First-principles data

Compound  Space group  Case  Functional  Remark  Net spin moment of the cell [μB]  Largest spin moment on one atom [μB]
Y2Bi2Se3Te3  P1  Cl substituting for Se (site 1 of 3), 1 in 9  DFT-PBEsol  doubtful  0.318  0.042
Ga1 N1  -  neutral Ga vacancy ($\mathrm{V_{Ga}}$), 36 atoms/cell  DFT-PBE  -  3  0.497
Al1 Cu2 Ga1 S4  No. 82  neutral Cu-on-Al antisite ($\mathrm{Cu_{Al}}$), 32 atoms/cell  DFT-r2SCAN  doubtful: the moment doesn't fit the electron count, so bands are partly filled on this k-mesh  0.592  0.070
LuGa2AlO6  R3  Mg substituting for Al, 1 in 4  LDA+U  -  0.998  0.068
Ge1 N4 Si2  No. 6  neutral N vacancy ($\mathrm{V_{N}}$) (site 3 of 8), 28 atoms/cell  DFT-PBEsol  doubtful  0.500  0.034
C2 Si1 Sn1  No. 186  Bi at the Sn position ($\mathrm{Bi_{Sn}}$), dopant: Bi, 25%  revPBE  -  1  0.254
Al5 As6 Ga1  No. 8  Ge at the As position ($\mathrm{Ge_{As}}$) (site 2 of 6), substituted fraction x = 1/18  DFT-PBE  doubtful  0.217  0.016
Hf1 O8 Ti2 Zr1  No. 8  Al at the Ti position ($\mathrm{Al_{Ti}}$) (site 1 of 2), substituted fraction x = 1/6  DFT-r2SCAN  -  1  0.248